{"compound": "Hf2SnPbO8", "space_group": "C2", "method": "HSE06", "remark": "doubtful: it includes the strain energy of another functional's geometry", "HfSnO4–HfPbO4 mixing energy (C2/c endmembers as reference) [meV atom⁻¹]": 7.350}